Relaxed structures from a DFT study of Cl at the Σ11 (113)[1-10] symmetric tilt grain boundary in bcc W

They can include metastable forms and reference structures, such as a clean host or a free molecule. Learned potentials proposed many of the starting structures, and made any amorphous part.

A slab (ClW167), relaxed in r2SCAN with the first 21 atoms held:
168
Lattice="6.7224 7.4319 0 -6.7224 7.4319 0 0 0 39.17" pbc="T T F"
W 1.121 3.664 18.841
W -1.119 11.096 18.841
W 3.362 11.096 18.841
W -3.36 6.414 18.988
W 1.121 6.414 18.988
W 5.603 6.414 18.988
W -1.119 4.424 20.33
W 3.362 4.424 20.33
W -5.601 7.197 20.283
W -1.119 7.197 20.283
W 3.362 7.197 20.283
W 1.121 11.856 20.33
W -1.119 1.74 20.555
W -3.36 9.172 20.555
W 1.121 9.172 20.555
W -3.36 6.46 21.599
W 1.121 6.46 21.599
W 5.603 6.46 21.599
W -3.36 3.738 21.802
W 1.121 3.738 21.802
W -1.119 11.17 21.802
W -3.362 7.711 6.496
W 1.12 7.711 6.496
W 5.601 7.711 6.496
W -1.121 2.937 6.928
W -3.362 10.369 6.928
W 1.12 10.369 6.928
W -1.121 5.652 7.333
W 3.361 5.652 7.333
W 1.12 13.084 7.333
W -5.602 8.39 7.701
W -1.121 8.39 7.701
W 3.361 8.39 7.701
W 1.12 3.68 8.151
W -1.121 11.112 8.151
W 3.361 11.112 8.151
W -3.361 6.399 8.644
W 1.12 6.399 8.643
W 5.602 6.399 8.644
W -1.12 1.703 9.162
W -3.361 9.134 9.162
W 1.121 9.134 9.162
W -1.12 4.402 9.63
W 3.361 4.402 9.63
W 1.12 11.834 9.63
W -5.603 7.092 10.118
W -1.121 7.091 10.118
W 3.361 7.092 10.118
W 1.12 2.356 10.574
W -1.121 9.788 10.574
W 3.361 9.788 10.574
W -3.362 5.04 11.064
W 1.12 5.04 11.064
W -1.121 12.472 11.064
W -3.362 7.742 11.547
W 1.12 7.742 11.547
W 5.601 7.742 11.547
W -1.121 3.017 12.025
W -3.362 10.449 12.025
W 1.12 10.449 12.025
W -1.121 5.715 12.502
W 3.361 5.715 12.502
W 1.12 13.147 12.502
W -5.602 8.424 12.968
W -1.121 8.424 12.968
W 3.361 8.424 12.968
W 1.12 3.69 13.445
W -1.12 11.122 13.445
W 3.361 11.122 13.445
W -3.362 6.391 13.921
W 1.12 6.391 13.921
W 5.601 6.391 13.921
W -1.121 1.677 14.408
W -3.361 9.109 14.408
W 1.12 9.108 14.408
W -1.121 4.356 14.892
W 3.361 4.356 14.892
W 1.12 11.787 14.892
W -5.603 7.057 15.341
W -1.121 7.057 15.341
W 3.361 7.057 15.341
W 1.12 2.345 15.846
W -1.121 9.777 15.846
W 3.361 9.777 15.846
W -3.362 4.992 16.31
W 1.12 4.992 16.31
W -1.121 12.424 16.31
W -3.362 7.754 16.745
W 1.12 7.754 16.745
W 5.601 7.755 16.745
W -1.12 3.001 17.401
W -3.361 10.433 17.401
W 1.121 10.433 17.401
W -1.12 5.676 17.714
W 3.362 5.676 17.714
W 1.121 13.109 17.713
W -5.602 8.495 18.118
W -1.12 8.495 18.118
W 3.361 8.495 18.118
W -5.601 8.552 22.446
W -1.12 8.554 22.443
W 3.363 8.554 22.442
W -1.121 5.756 22.9
W 3.362 5.755 22.9
W 1.121 13.19 22.899
W -1.119 3.084 23.244
W -3.362 10.517 23.244
W 1.121 10.519 23.248
W -3.361 7.843 23.832
W 1.12 7.844 23.828
W 5.604 7.843 23.83
W -3.36 5.089 24.306
W 1.12 5.087 24.305
W -1.121 12.521 24.306
W 1.121 2.43 24.749
W -1.122 9.861 24.747
W 3.363 9.863 24.747
W -5.6 7.142 25.262
W -1.122 7.146 25.256
W 3.362 7.146 25.253
W -1.12 4.438 25.716
W 3.361 4.436 25.719
W 1.12 11.869 25.714
W -1.121 1.758 26.186
W -3.358 9.189 26.189
W 1.119 9.19 26.184
W -3.364 6.478 26.665
W 1.119 6.48 26.652
W 5.605 6.479 26.659
W -3.368 3.775 27.144
W 1.121 3.771 27.149
W -1.114 11.205 27.146
W -5.6 8.508 27.63
W -1.126 8.5 27.629
W 3.362 8.5 27.62
W -1.121 5.803 28.102
W 3.359 5.801 28.094
W 1.121 13.25 28.131
W -1.113 3.122 28.576
W -3.368 10.543 28.588
W 1.12 10.554 28.58
W 1.117 7.863 29.041
W 5.603 7.861 29.046
W -3.363 7.863 29.07
W -3.351 5.162 29.54
W 1.114 5.16 29.515
W -1.122 12.598 29.53
W 1.123 2.439 30.043
W -1.134 9.888 30.01
W 3.371 9.889 29.999
W -5.602 7.161 30.536
W -1.113 7.153 30.525
W 3.347 7.154 30.51
W -1.103 4.433 31.009
W 3.364 4.448 30.972
W 1.114 11.874 31.009
W -1.158 1.698 31.389
W -3.338 9.118 31.495
W 1.123 9.175 31.454
W -3.349 6.389 31.793
W 1.12 6.398 31.815
W 5.589 6.424 31.788
W 1.192 3.762 32.249
W -1.11 11.131 32.234
W 3.362 11.114 32.235
W -1.091 8.509 32.675
W 3.37 8.495 32.657
Cl -4.697 9.654 33.837

A slab (ClW167), relaxed in r2SCAN with the first 21 atoms held:
168
Lattice="6.7224 7.4319 0 -6.7224 7.4319 0 0 0 39.17" pbc="T T F"
W 1.121 3.664 18.841
W -1.119 11.096 18.841
W 3.362 11.096 18.841
W -3.36 6.414 18.988
W 1.121 6.414 18.988
W 5.603 6.414 18.988
W -1.119 4.424 20.33
W 3.362 4.424 20.33
W -5.601 7.197 20.283
W -1.119 7.197 20.283
W 3.362 7.197 20.283
W 1.121 11.856 20.33
W -1.119 1.74 20.555
W -3.36 9.172 20.555
W 1.121 9.172 20.555
W -3.36 6.46 21.599
W 1.121 6.46 21.599
W 5.603 6.46 21.599
W -3.36 3.738 21.802
W 1.121 3.738 21.802
W -1.119 11.17 21.802
W -3.362 7.711 6.496
W 1.12 7.71 6.496
W 5.601 7.711 6.496
W -1.121 2.937 6.928
W -3.362 10.369 6.928
W 1.12 10.369 6.928
W -1.121 5.653 7.333
W 3.361 5.652 7.333
W 1.12 13.084 7.333
W -5.602 8.39 7.701
W -1.121 8.39 7.701
W 3.361 8.39 7.701
W 1.12 3.68 8.152
W -1.121 11.112 8.151
W 3.361 11.112 8.152
W -3.361 6.399 8.644
W 1.12 6.399 8.644
W 5.602 6.399 8.644
W -1.12 1.703 9.162
W -3.361 9.135 9.162
W 1.121 9.135 9.162
W -1.12 4.402 9.63
W 3.361 4.402 9.63
W 1.12 11.834 9.631
W -5.603 7.092 10.118
W -1.121 7.092 10.118
W 3.361 7.092 10.118
W 1.12 2.356 10.574
W -1.121 9.788 10.574
W 3.361 9.788 10.574
W -3.361 5.04 11.064
W 1.12 5.04 11.064
W -1.121 12.472 11.064
W -3.362 7.742 11.547
W 1.12 7.742 11.547
W 5.601 7.742 11.547
W -1.121 3.017 12.025
W -3.361 10.449 12.025
W 1.12 10.449 12.025
W -1.121 5.715 12.502
W 3.361 5.715 12.502
W 1.12 13.147 12.502
W -5.602 8.424 12.968
W -1.121 8.424 12.968
W 3.361 8.424 12.968
W 1.12 3.69 13.445
W -1.12 11.122 13.445
W 3.361 11.122 13.445
W -3.362 6.392 13.921
W 1.12 6.391 13.921
W 5.602 6.391 13.921
W -1.12 1.677 14.408
W -3.361 9.109 14.409
W 1.12 9.109 14.409
W -1.121 4.356 14.892
W 3.361 4.356 14.892
W 1.12 11.787 14.892
W -5.603 7.057 15.341
W -1.121 7.057 15.341
W 3.361 7.057 15.341
W 1.12 2.345 15.847
W -1.12 9.777 15.847
W 3.361 9.777 15.846
W -3.362 4.992 16.31
W 1.12 4.992 16.31
W -1.121 12.424 16.31
W -3.362 7.754 16.746
W 1.12 7.754 16.746
W 5.602 7.754 16.745
W -1.12 3.001 17.401
W -3.361 10.433 17.401
W 1.121 10.433 17.401
W -1.12 5.677 17.713
W 3.362 5.676 17.714
W 1.121 13.108 17.714
W -5.602 8.495 18.118
W -1.12 8.495 18.119
W 3.361 8.495 18.118
W -5.6 8.554 22.443
W -1.12 8.551 22.446
W 3.361 8.554 22.442
W -1.121 5.757 22.899
W 3.361 5.754 22.9
W 1.121 13.187 22.9
W -1.119 3.086 23.247
W -3.36 10.515 23.244
W 1.12 10.516 23.243
W -3.36 7.843 23.83
W 1.12 7.842 23.83
W 5.603 7.844 23.828
W -3.361 5.089 24.307
W 1.122 5.088 24.307
W -1.12 12.518 24.306
W 1.124 2.43 24.748
W -1.121 9.86 24.75
W 3.36 9.861 24.746
W -5.6 7.146 25.255
W -1.12 7.142 25.262
W 3.361 7.145 25.253
W -1.12 4.437 25.712
W 3.363 4.436 25.719
W 1.119 11.87 25.715
W -1.118 1.757 26.184
W -3.362 9.189 26.192
W 1.121 9.189 26.186
W -3.357 6.481 26.66
W 1.116 6.478 26.662
W 5.603 6.48 26.651
W -3.355 3.776 27.143
W 1.117 3.774 27.15
W -1.122 11.203 27.153
W -5.595 8.501 27.625
W -1.124 8.509 27.635
W 3.358 8.5 27.618
W -1.12 5.813 28.129
W 3.364 5.8 28.097
W 1.12 13.236 28.099
W -1.12 3.121 28.578
W -3.352 10.544 28.594
W 1.107 10.549 28.575
W 1.118 7.857 29.05
W 5.603 7.865 29.041
W -3.356 7.857 29.072
W -3.369 5.149 29.52
W 1.128 5.158 29.535
W -1.12 12.596 29.51
W 1.128 2.454 30.012
W 3.351 9.887 29.992
W -1.116 9.872 30.072
W 3.37 7.146 30.51
W -5.605 7.152 30.514
W -1.12 7.153 30.537
W -1.123 4.447 31.005
W 3.368 4.442 31.01
W 1.116 11.879 30.994
W 1.16 9.126 31.401
W -3.37 9.17 31.422
W -1.157 1.749 31.454
W -3.334 6.361 31.843
W 1.131 6.42 31.799
W 5.615 6.434 31.825
W 1.094 3.689 32.234
W 3.346 11.124 32.227
W -1.092 11.284 32.223
W -5.618 8.518 32.662
W 3.337 8.48 32.663
Cl -3.417 8.012 33.813

A slab (W167), relaxed in r2SCAN with the first 21 atoms held:
167
Lattice="6.7224 7.4319 0 -6.7224 7.4319 0 0 0 39.17" pbc="T T F"
W 1.121 3.664 18.841
W -1.119 11.096 18.841
W 3.362 11.096 18.841
W -3.36 6.414 18.988
W 1.121 6.414 18.988
W 5.603 6.414 18.988
W -1.119 4.424 20.33
W 3.362 4.424 20.33
W -5.601 7.197 20.283
W -1.119 7.197 20.283
W 3.362 7.197 20.283
W 1.121 11.856 20.33
W -1.119 1.74 20.555
W -3.36 9.172 20.555
W 1.121 9.171 20.555
W -3.36 6.46 21.599
W 1.121 6.46 21.599
W 5.603 6.46 21.599
W -3.36 3.738 21.802
W 1.121 3.738 21.802
W -1.119 11.17 21.802
W -3.362 7.71 6.495
W 1.12 7.71 6.495
W 5.601 7.71 6.495
W -1.121 2.936 6.928
W -3.362 10.368 6.928
W 1.12 10.368 6.928
W -1.121 5.651 7.333
W 3.361 5.651 7.333
W 1.12 13.083 7.333
W -5.603 8.389 7.701
W -1.121 8.389 7.701
W 3.361 8.389 7.701
W 1.12 3.679 8.151
W -1.121 11.111 8.151
W 3.361 11.111 8.151
W -3.362 6.398 8.643
W 1.12 6.398 8.643
W 5.602 6.398 8.643
W -1.12 1.702 9.161
W -3.361 9.134 9.162
W 1.121 9.134 9.161
W -1.121 4.402 9.63
W 3.361 4.402 9.63
W 1.12 11.834 9.63
W -5.603 7.091 10.117
W -1.121 7.091 10.117
W 3.36 7.091 10.117
W 1.12 2.355 10.574
W -1.121 9.787 10.574
W 3.361 9.787 10.574
W -3.362 5.04 11.064
W 1.12 5.04 11.063
W -1.121 12.471 11.064
W -3.362 7.741 11.546
W 1.119 7.741 11.546
W 5.601 7.741 11.546
W -1.121 3.016 12.025
W -3.362 10.448 12.025
W 1.12 10.448 12.025
W -1.121 5.714 12.501
W 3.36 5.714 12.502
W 1.12 13.146 12.501
W -5.602 8.424 12.967
W -1.121 8.424 12.967
W 3.361 8.423 12.967
W 1.12 3.689 13.445
W -1.121 11.121 13.445
W 3.361 11.121 13.445
W -3.362 6.391 13.921
W 1.12 6.391 13.921
W 5.601 6.391 13.921
W -1.121 1.676 14.408
W -3.361 9.108 14.408
W 1.12 9.108 14.408
W -1.121 4.355 14.892
W 3.361 4.355 14.892
W 1.12 11.787 14.892
W -5.603 7.056 15.341
W -1.121 7.056 15.341
W 3.36 7.056 15.341
W 1.12 2.345 15.846
W -1.121 9.777 15.846
W 3.361 9.777 15.846
W -3.362 4.992 16.31
W 1.119 4.992 16.31
W -1.121 12.424 16.309
W -3.362 7.754 16.745
W 1.12 7.754 16.745
W 5.602 7.754 16.745
W -1.12 3.001 17.401
W -3.361 10.432 17.4
W 1.121 10.432 17.401
W -1.12 5.676 17.713
W 3.361 5.676 17.714
W 1.121 13.108 17.714
W -5.602 8.495 18.118
W -1.121 8.495 18.118
W 3.361 8.495 18.118
W -5.6 8.554 22.443
W -1.119 8.552 22.446
W 3.362 8.554 22.442
W -1.121 5.757 22.9
W 3.361 5.755 22.9
W 1.121 13.187 22.9
W -1.119 3.088 23.247
W -3.359 10.516 23.243
W 1.12 10.517 23.243
W -3.36 7.843 23.831
W 1.12 7.843 23.831
W 5.603 7.845 23.828
W -3.361 5.09 24.307
W 1.121 5.089 24.307
W -1.12 12.519 24.305
W 1.123 2.431 24.747
W 3.36 9.863 24.747
W -1.119 9.861 24.75
W -5.601 7.146 25.254
W -1.119 7.143 25.263
W 3.361 7.146 25.254
W -1.12 4.439 25.715
W 3.362 4.439 25.716
W 1.121 11.871 25.716
W -1.12 1.76 26.184
W -3.362 9.191 26.188
W 1.123 9.191 26.187
W -3.357 6.48 26.663
W 1.116 6.48 26.663
W 5.603 6.48 26.65
W -3.355 3.775 27.147
W 1.115 3.776 27.147
W -1.12 11.203 27.151
W -5.6 8.502 27.621
W -1.12 8.509 27.636
W 3.36 8.502 27.621
W -1.12 5.817 28.133
W 3.362 5.803 28.098
W 1.12 13.235 28.098
W -1.12 3.126 28.583
W -3.353 10.551 28.578
W 1.111 10.55 28.578
W 5.602 7.864 29.04
W -3.36 7.858 29.053
W 1.119 7.858 29.053
W -3.368 5.164 29.541
W 1.127 5.164 29.542
W -1.121 12.593 29.51
W 1.127 2.457 30.003
W 3.356 9.889 30.003
W -1.119 9.874 30.062
W -5.616 7.148 30.511
W 3.375 7.148 30.512
W -1.121 7.166 30.557
W -1.12 4.445 31.016
W 3.371 4.437 31.001
W 1.111 11.87 31.001
W -3.402 9.125 31.4
W 1.161 9.124 31.4
W -1.12 1.743 31.455
W -3.376 6.42 31.806
W 1.136 6.419 31.806
W 5.602 6.413 31.828
W 1.128 3.686 32.233
W 3.353 11.117 32.232
W -1.119 11.254 32.219
W -5.6 8.488 32.661
W 3.36 8.489 32.662
